DFT results

| formula | space group | theory | volume [Å³ per atom] |
|---|---|---|---|
| Co3RhO | Pm-3m, No. 221 | GGA-PBEsol | 10.6 |